Calculated properties

DFT-PBEsol predicts that thorium monotelluride (space group P6<sub>3</sub>/mmc, #194) has a ρ(300 K) for 8 nm × 8 nm wire of 31.8 uOhm cm.
r2SCAN+rVV10 gives GaAg<sub>2</sub>Se<sub>2</sub>I (space group Cc, #9) a formation energy with respect to competing phases of 59 meV per atom.